When the band of the bend of OH bonded to two Al (the 3rd highest in wavenumber of 4 such; one mode per cell) at the reacting site after the step O-H* + HfCl4 → O-HfCl3* + HCl on a-Al2O3 surface at a coverage of 7.2 OH/nm² (lateral cell size 1.1 nm²) is calculated with r2SCAN+rVV10 (remark: such values missed their lab check in r2SCAN+rVV10; one small patch, and a learned potential made the glass; other bonds also changed, which the equation doesn't show; the product may have lower forms), the harmonic frequency is 858 cm⁻¹ and the harmonic wavenumber ν̃ of the deuterated analogue (D instead of H) is 662 cm⁻¹. We ran rev-vdW-DF2 on the band of the Si-H stretch of SiH bonded to Ge and two Si (one mode per cell) beside the reacting site before the step B2H6(g) → BH3* + BH3(g) (at two bonded surface atoms (bare Ge and bare Ge)) on H-terminated Si(110) (apart from the reaction site) (lateral cell size 1.3 nm²) and found that its harmonic frequency is 2049 cm⁻¹. When the band of the O-H stretch of weakly hydrogen-bonded OH bonded to two Hf (the lower in wavenumber of 2 such; one mode per cell) at the reacting site before the step O-HfCl3* + H2O → O-HfCl2(OH)* + HCl (earlier: HfCl4 binds at O-H and loses Cl as HCl) on a-HfO2 surface at a coverage of 6.7 OH/nm² (lateral cell size 1.2 nm²) is calculated with DFT (PBEsol) (remark: such values missed their lab check in r2SCAN+rVV10; one small patch, and a learned potential made the glass), the harmonic frequency is 3469 cm⁻¹. We ran r2SCAN+rVV10 on the band of the umbrella of CH3 bonded to Al and Rh (one mode per cell) at the reacting site before the step Cl* + AlMe2* → AlMe2Cl (earlier: AlMe2Cl monomer dissociates at its bond to Cl) on Rh(111) (clean) (lateral cell size 1.0 nm²) (remark: such values missed their lab check in r2SCAN+rVV10) and found that its harmonic frequency is 1201 cm⁻¹ and its harmonic wavenumber ν̃ of the deuterated analogue (D instead of H) is 907 cm⁻¹. When a gain peak (mostly the antisymmetric C-H stretch of CH3 bonded to Si) in the infrared difference spectrum (after less before, reacting groups only, field normal to the surface, 20 cm-1 line width) of the step SiMe3* → SiMe2* + Me* (earlier: SiMe3(NMe2) dissociates at its bond to NMe2) on bare Ir(111) (1.0 nm² cell) is calculated with r2SCAN+rVV10 (remark: such values missed their lab check in r2SCAN+rVV10; the product may have lower forms), the harmonic frequency is 3045 cm⁻¹. We ran rev-vdW-DF2 on the band of the symmetric Ru-C stretch of CH3 bonded to three Ru (one mode per cell) at the reacting site after the step GaMe3 → GaMe2* + Me* on bare Ru(0001) (1.0 nm² cell) (remark: such values missed their lab check in r2SCAN+rVV10; the product may have lower forms) and found that its harmonic frequency is 381 cm⁻¹. We ran r2SCAN+rVV10 on the band of the Hf-N stretch of N bonded to two C and Hf (mixed with the rock of CH3 bonded to N; symmetric N-C stretch of CH3 bonded to N; 2 modes per cell) at the reacting site after the step Zr-O-H* + Hf(NMe2)4 → Zr-O-Hf(NMe2)3* + HNMe2 (earlier: ZrCl4 binds at O-H and loses Cl as HCl, then H2O replaces the grafted group's Cl with OH, releasing HCl (three times)) on SiO2(101) (α-cristobalite, 4.9 single silanols/nm²) (lateral cell size 1.6 nm²) (remark: such values missed their lab check in r2SCAN+rVV10; the product may have lower forms) and found that its intensity-weighted ⟨ν̃_harm⟩ is 541 cm⁻¹ and its harmonic wavenumber ν̃ of the deuterated analogue (D instead of H) is 478 cm⁻¹. When a complex of sulfur on the nitrogen site and fluorine at an interstitial site in wurtzite gallium mononitride (charge 0, Cs symmetry, local vibrational mode: the 4th highest of 7, in a phonon gap) is calculated with r2SCAN meta-GGA (remark: its lab check passed, but had no case like this), the harmonic vibrational frequency is 403 cm⁻¹. When boron on the magnesium site in periclase (magnesium monoxide) (charge 0, C3v symmetry, local vibrational mode: the 2nd highest of 2, 2-fold degenerate) is calculated with PBEsol at r2SCAN's lattice (remark: its lab check passed, but had no case like this), the harmonic vibrational frequency is 787 cm⁻¹. We ran PBEsol at r2SCAN's lattice on a complex of an arsenic-on-gallium antisite defect and carbon on the arsenic site in zinc-blende gallium monoarsenide (space group No. 216) (charge +1, C3v symmetry, local vibrational mode: the 2nd highest of 2, mainly a stretch of As-C) and found that its harmonic wavenumber for a supercell of 64 lattice sites with single-k-point sampling is 478 cm⁻¹. When the band of the C-C stretch of CH bonded to two C (mixed with the bend of CH bonded to two C; the 2nd highest in wavenumber of 3 such; one mode per cell) at the reacting site after the step N-H* + SiPh(OMe)3 → N-SiPh(OMe)2* + MeOH on (0001) surface of β-Si3N4 bearing 6.0 NH2 and 6.0 NH per square nanometer (lateral cell size 1.5 nm²) is calculated with rev-vdW-DF2 (remark: such values missed their lab check in r2SCAN+rVV10; the product may have lower forms), the harmonic frequency is 1292 cm⁻¹. We ran DFT (PBEsol) on the band of the bend of OH bonded to three La (the 3rd highest in wavenumber of 4 such; 2 modes per cell) at the reacting site before the step O-H* + HfCl4 → O-HfCl3* + HCl on hydroxylated hexagonal La2O3(0001) surface with 10.0 OH/nm² (lateral cell size 1.2 nm²) (remark: such values missed their lab check in r2SCAN+rVV10; one of several forms of this termination) and found that its intensity-weighted ⟨ν̃_harm⟩ is 583 cm⁻¹. When a complex of molybdenum on the tungsten site and hydrogen at an interstitial site in 2H-tungsten(IV) selenide (space group No. 194) (2H polytype, at the measured lattice, charge +1, Cs symmetry, local vibrational mode: the highest of 3 found about its light atoms) is calculated with DFT (PBEsol), the harmonic vibrational frequency is 1357 cm⁻¹. When the band of the Ga-O stretch of O bonded to three Ga and Zn (mixed with the Zn-O stretch of O bonded to three Ga and Zn; one mode per cell) at the reacting site before the step O-GaMe2* + H2O → O-GaMe(OH)* + CH4 (earlier: GaMe3 binds at O-H and loses Me as CH4) on a-InGaZnO4 surface at a coverage of 6.9 OH/nm² (lateral cell size 1.2 nm²) is calculated with rev-vdW-DF2 (remark: such values missed their lab check in r2SCAN+rVV10; one small patch, and a learned potential made the glass; less sure, as it couples to atoms that were held), the harmonic frequency is 486 cm⁻¹. We ran HSE06 at r2SCAN's lattice on a complex of a carbon-on-silicon antisite defect and vanadium on the silicon site in 4H-carborundum (4H polytype, charge -1, C1 symmetry, local vibrational mode: the 3rd highest of 5 found about its light atoms, mostly of atoms other than the defect's C, in a phonon gap) (remark: its lab check passed, but had no case like this; the defect has a further local mode, which wasn't calculated) and found that its harmonic wavenumber for a supercell of 96 lattice sites with single-k-point sampling is 703 cm⁻¹. When a complex of a substitutional germanium impurity and a carbon self-interstitial in diamond (carbon) (charge -1, Cs symmetry, local vibrational mode: the highest of 5 found about its light atoms, mainly a stretch of C-C) is calculated with HSE06 at r2SCAN's lattice (remark: the defect has a further local mode, which wasn't calculated), the harmonic vibrational frequency is 1862 cm⁻¹.